Simulation summary

| Formula | Symmetry | System | Theory | Work function [eV] |
|---|---|---|---|---|
| BaPd2PbAs | P4/nmm | (100) surface | r2SCAN | 3.6 |
| monoclinic AuCuTe4(010) surface | #13 | - | r2SCAN+rVV10 | 4.7 |
| Ta3Nb2B6 | Cmmm | (131) surface | r2SCAN | 4.3 |
| CePd5As | R-3 | (10-11) surface | r2SCAN | 4.1 |
| orthorhombic AuEuHg2(010) surface | #63 | - | r2SCAN | 3.7 |
| padmaite (BiPdSe) | - | (210) face | RPBE | 4.5 |
| tetragonal GeLaRh(001) surface | #129 | - | r2SCAN+rVV10 | 2.4 |
| breithauptite (NiSb) | - | (21-31) face, without spin polarization | r2SCAN | 4.6 |
| Lu2IrGa8 | P4/mmm | (101) surface | r2SCAN | 4.0 |
| orthorhombic Nb3V(310) surface | #63 | - | r2SCAN | 4.0 |
| orthorhombic CaP3Pd4(100) surface | #62 | - | r2SCAN | 4.7 |
| orthorhombic OSiZr3(130) surface | #63 | - | r2SCAN | 3.6 |
| monoclinic Fe5Ge(010) surface | #12 | - | r2SCAN | 4.7 |
| tetragonal CuGeHf(112) surface | #139 | - | r2SCAN | 4.6 |
| tetragonal Hg3Mg4Sn(001) surface | #123 | - | r2SCAN | 4.4 |
| cubic Laves phase Al2Er(110) surface | - | - | r2SCAN | 4.0 |
| cubic Gd3InN(211) surface | #221 | - | r2SCAN | 2.7 |
| trigonal As2CrTi(01-12) surface | #164 | - | r2SCAN | 4.5 |
| trigonal Ir2LaO6(0001) surface | #162 | - | r2SCAN | 4.9 |
| orthorhombic BaPt5Si2(100) surface | #71 | - | r2SCAN | 4.1 |
| hexagonal BNb5Si3(0001) surface | #193 | - | PBEsol | 3.6 |
| cubic AuNi4Sc(100) surface | #216 | - | r2SCAN | 4.8 |
| orthorhombic Sn4Y5(010) surface | #64 | - | r2SCAN | 3.1 |
| tetragonal Se4Zr5(110) surface | #87 | - | r2SCAN | 3.4 |
| hexagonal Nb3Se8W(0001) surface | #194 | - | r2SCAN+rVV10 | 5.7 |
| triclinic CoNi7Si8(01-2) surface | #2 | without spin polarization | r2SCAN | 4.6 |
| orthorhombic GaHf(100) surface | #57 | - | r2SCAN | 4.5 |
| Cu2ZrTe3 | C2/m | (20-1) surface | PBEsol | 4.4 |
| cubic perovskite BaMoO3(110) surface | - | - | r2SCAN | 3.7 |
| orthorhombic Cr2Rh3(001) surface | #63 | - | r2SCAN+rVV10 | 4.7 |
| tetragonal La4O4Sb3(001) surface | #139 | - | r2SCAN+rVV10 | 4.6 |
| orthorhombic BReW(130) surface | #69 | - | r2SCAN | 5.0 |